r2SCAN meta-GGA gives Mo5 V2 in C2/m an average Bader charge of V of 0.70 e and an average Bader charge of Mo of -0.28 e.